Simulation summary

gaseous SnCpMe3, name: (cyclopentadienyl)trimethyltin by ωB97M-V//ωB97X-D3(BJ) => weight of C-centered 2p orbitals in the rearranged anion's excess-electron orbital 42 %, weight of Sn-centered 5p orbitals in the rearranged anion's excess-electron orbital 30 %, weight of Sn-centered 5s orbitals in the rearranged anion's excess-electron orbital 17 %, r_rms of the excess-electron orbital (rearranged anion) 2.6 Å